Calculations on ordered Sn₁.₅Si₁.₅N₄ (No. 44) with r2SCAN meta-GGA yield a bulk elastic modulus of 234 GPa.